Simulation summary

[transition-state theory on rev-vdW-DF2//r²SCAN+rVV10] amorphous SiO2 with 4.1×10¹⁴ OH/cm², reaction [C11H19O2]* + HfCl4 → Cl* + [C11H19O2]HfCl3 at a full inhibitor layer of 2,2,6,6-tetramethyl-3,5-heptanedione (enol) (bound by Hthd + OH* → C11H19O2* + H2O; 1.4 per nm²), cell footprint 1.45 nm², gas pressure set to 10 Pa (remark: not checked against measurements; an unconfirmed saddle; one patch of a glass that a learned potential made; the reference layer relaxed to a lower form; the slab has a lower form; with estimated vibrations): log10[k(250 °C)/s⁻¹] for the adsorbed precursor state reacting = -9.2
[RPBE//rev-vdW-DF2] elementary step SiClI3* → SiI3* + Cl* on the Si-terminated (210) surface of TiSi (cell with b < c < a) (remark: not checked against measurements; an adsorbate has partly split): reaction energy with each species adsorbed separately = -0.50 eV
[PW6B95-D3(BJ)//ωB97X-D3(BJ)] WOCl4 + HI → WOCl3I + HCl (gas-phase protonolysis) (remark: the same calculation in ωB97M-V missed its lab check on activation energies): Δ‡H at 298 K (singlet PES, referenced to separated reactants) = 41.2 kJ/mol
[ωB97M-V//ωB97X-D3(BJ)] gas-phase dissociative electron attachment e⁻ + CF3CH=CHF → CF3 + CHF=CH⁻, parent molecule: (E)-1,3,3,3-tetrafluoropropene (remark: not checked against measurements): 0 K thermochemical limit for the reaction = 3.27 eV
[PBE0-D3(BJ)//ωB97X-D3(BJ)] dissociative electron ionisation of isolated Cu(OAc)2 (products: Cu(OAc), rearranged OAc⁺, 2 e⁻) (remark: not checked against measurements): 0 K thermochemical limit for the reaction = 11.48 eV
[GGA-PBEsol] TiO2:Mg,F (rutile, 1 Mg_Ti + 2 F_O in 8 f.u.), lowest arrangement found, stress-free, space group C2/m, the ideal rutile cell's axes a ≤ b, single domain at 0 K and fixed strain (remark: the same calculation in r2SCAN+rVV10 missed its lab check; a very soft mode makes the permittivity uncertain along one axis; functionals disagree over twofold along one direction; undoped rutile TiO2 comes out much too soft): mean zero-frequency dielectric permittivity ε(0) = 222, static κ along the a axis = 275, static permittivity in the b direction = 275, zero-frequency relative permittivity for E ∥ c = 117
[r2SCAN meta-GGA] 180° domain boundary on (11-20) in wurtzite GaN, (11-20) armchair IDB, εxx = εyy = -3% with z ∥ c (remark: not checked against measurements): domain-wall energy = 447 mJ/m², energy barrier for domain-wall motion by one step, per unit area = 401.7 mJ/m², polarisation difference between the two domains separated by the wall = 292.7 μC/cm²
[HSE06 (relaxed in HSE06)] substitutional N on the O site in amorphous In-Zn-O (In:Zn = 1:3), site: O, original first shell: 3 Zn at 1.95/1.98/2.01 Å + 1 In at 2.22 Å (remark: a learned potential made the glass; not checked against measurements, and a related check on crystals missed; one site in one model): (+/0) donor level below the conduction band = 0.97 eV, (0/-) acceptor level below the conduction band = 1.13 eV, (+/-) transition level above the valence band = 0.97 eV, (+/0) donor level above the valence band = 1.05 eV, (0/-) acceptor level above the valence band = 0.89 eV
[transition-state theory on r²SCAN+rVV10] Ge(100)-(2×1), with one OH and one H on each dimer, and every OH on the same side of the row, reaction O-H* + AlCl3 → O-AlCl2* + HCl (first ligand exchange), 1.28 nm² cell (remark: this method missed its lab check on barriers; the products lie above the transition state): log10(k/s⁻¹) from the adsorbed state at 100 °C = 2.0, log10(k/s⁻¹) from the adsorbed state at 200 °C = 4.2, log10(k/s⁻¹) from the adsorbed state at 300 °C = 5.7, log10(k/s⁻¹) from the adsorbed state at 400 °C = 6.7
[ωB97M-V//ωB97X-D3(BJ)] gaseous RuCpCl(CO)2, name: dicarbonylchloro(cyclopentadienyl)ruthenium: Ru(4d) character of the attached electron's orbital at the anion's equilibrium geometry = 50 %, C(2p) character of the attached electron's orbital at the anion's equilibrium geometry = 22 %, Cl(3p) character of the attached electron's orbital at the anion's equilibrium geometry = 17 %, RMS radius of the excess-electron orbital in the relaxed anion = 2.0 Å
[r2SCAN meta-GGA] ZB GaN containing 8.33% calcium and 4.17% tantalum (cation basis), zero stress, one Ga42Ca4Ta2N48 special quasirandom structure (SQS) (remark: not checked against measurements): lattice constant a = 4.576 Å
[r²SCAN+rVV10] layered hexagonal (held flat) AlN with La on 25% of the cation sites, stress-free, one quasi-random Al36La12N48 cell (remark: not checked against measurements): lattice constant a = 3.510 Å, c-axis length = 4.686 Å
[PBE0-D3(BJ)] gas-phase reaction Zn(NEt2)2 + H2S → Zn(NEt2)(SH) + HNEt2 (remark: not checked against measurements): reaction enthalpy at 298 K = -76.8 kJ/mol, reaction entropy ΔSr (298 K, 1 bar) = 37 J/(mol K)
[r2SCAN meta-GGA] amorphous In-Ga-Zn-O (In:Ga:Zn = 10:1:1), O atom (bonded to 3 In and 1 Zn; 3.09 Å from the defect) at interstitial H (charge -1; as H on metal; nearest metals Zn at 1.8 Å, In at 2.0 Å, In at 2.1 Å, Zn at 3.2 Å and In at 3.3 Å) (remark: such values missed their lab check; a learned potential made the glass; usually not the lowest form at this charge): ¹⁷O QCC (C_Q) = -1.39 MHz, electric field gradient asymmetry parameter = 0.64
[ωB97M-V//r²SCAN+rVV10] NH2/NH-terminated amorphous Si3N4 (4.3 NH2/nm², 4.3 NH/nm²), reaction [C2H3O2]* + Hf(NMe2)4 → NMe2* + [C2H3O2]Hf(NMe2)3 (Hf(NMe2)4 = tetrakis(dimethylamido)hafnium) at a full inhibitor layer of acetic acid (bound by AcOH + NH2* → C2H3O2* + NH3; 4.3 per nm²), less one molecule per cell,, surface cell area 1.16 nm² (remark: not checked against measurements; its edge-sharing tetrahedra may be unusually reactive; one patch of a glass that a learned potential made; the slab has a lower form): reaction energy before product desorption, relative to the separated reactants = -1.91 eV
[r²SCAN+rVV10 on rev-vdW-DF2 geometries] clean copper (111) surface, ordered monolayer of the alkyne C8H6 (R-C≡CH → RCC* + ½ H2, R = phenyl) (remark: this kind of calculation missed its lab check): packing density with the lowest energy per molecule among 3.64, 4.55 and 5.21 = 4.55 molecules/nm²
[rev-vdW-DF2] an antiparallel bilayer of HfSe2 in AbC AcB stacking, under a vertical pressure of 4 GPa, sites lettered from the bottom, anions in capitals (remark: not checked against measurements): electrostatic potential offset between vacuum plateaus (top minus bottom) = 103.9 mV, interlayer C-mode frequency (rigid-layer approximation) = 19.6 cm-1, ω_LBM (rigid layers) = 45.5 cm-1, ΔV (electrostatic potential averaged over atomic sites, top layer − bottom layer) = 83.1 mV
[HSE06 on r²SCAN geometries] InAs (F-43m) with Zn on 3.7% of the In sites (6.6×10²⁰ cm⁻³), periodic array of neutral dopants, at the undoped r2SCAN+rVV10 lattice, no spin-orbit coupling (remark: this method missed its lab check): computed band gap change of the undoped host at the same hole concentration in a jellium background = -0.012 eV, absorption-edge upshift ΔE (undoped host + jellium, same hole concentration p) = 0.408 eV, m*_opt (undoped host + jellium, same hole concentration) = 0.455 m_0, unscreened plasma frequency ħω_p (undoped host, same hole density, compensating jellium) = 1.41 eV
[r2SCAN meta-GGA] amorphous In-Ga-Zn-O (In:Ga:Zn = 2:1:1), O atom (bonded to 2 In and 2 Zn; 2.83 Å from the defect) at interstitial H (charge -1; as a hydroxyl; nearest metals Ga at 2.3 Å, Zn at 2.5 Å, In at 2.7 Å, In at 2.8 Å and Zn at 2.8 Å) (remark: not checked against measurements; a learned potential made the glass; it may ionize in a larger cell; metals trap two of the electrons, and in HSE06 such forms are almost never as stable as charge +1; includes a lasting rearrangement of the glass; without the cell's charged background, about 0.2 eV higher per unit of positive charge; with the core hole its sign may differ): O 1s binding energy shift without final-state effects, relative to the O average in the defect-free film = -0.05 eV, initial-state O 1s core-level binding energy shift relative to the same atom in the defect-free structure = -0.12 eV
[r²SCAN+rVV10] amorphous Ta2O5 with 4.7×10¹⁴ OH/cm², tricarbonyl(cycloheptatriene)molybdenum adsorbed, surface cell area 1.27 nm² (remark: one patch of a glass that a learned potential made; the slab has a lower form): adsorption-induced change in cell dipole moment, positive with the positive end outward = -0.39 e Å, shift in the adsorption energy due to zero-point vibrations = 0.05 eV, ΔS_ads (harmonic, 250 °C, 1 bar) = -208 J/(mol K)
[ωB97M-V without VV10//ωB97X-D3(BJ)] gaseous Sc(SH)2, name: bis(sulfanyl)scandium (remark: not checked against measurements): mean static electronic polarisability = 14.5 Å3
[r²SCAN+rVV10] bare Al(111) surface, Cl atom (in ClH2Si; bonded to Si, and to Al of the surface) of reacted SiH2Cl2 (split into ClH2Si (on Al) and Cl (on Al)), coverage = 0.91/nm2 (remark: other products may be lower): interatomic distance between bonded Cl and Si atoms = 2.23 Å, bond length between adsorbate Cl and surface Al = 2.53 Å, Δz above the uppermost heavy atom of the adsorbate-free surface = 2.7 Å
[r2SCAN meta-GGA] C-decorated asymmetric Σ75 (3 -4 0)/(2 -11 10) grain boundary (52.2°) in bcc Mo, lowest-lying configuration found, 1.34 solute atoms nm⁻² (remark: not checked against measurements): average segregation energy per solute atom, referenced to the solute's most stable site in bulk Mo (negative = bound) = -2.29 eV
[r²SCAN ΔSCF on HSE06 geometries] HfO2/SiO2/Si(110), O atom (bonded to 2 Si at 1.61 to 1.67 Å with an angle of 139°; 3.3 Å from the defect's centre; 0.7 Å into the amorphous SiO2 from the Si/SiO2 interface at the channel's upper face) at a Si dangling bond (backed by three Si, a centre of the Pb family) (charge 0; spin moment 1 μB; 0.8 Å into the Si from the Si/SiO2 interface at the channel's upper face) in a stack (remark: atoms' shifts narrowly missed their lab check; one small model of the interface; the mean of any spin-split line): O 1s core-level shift relative to the mean binding energy inside the defect-free amorphous SiO2 on the channel's upper face = -0.42 eV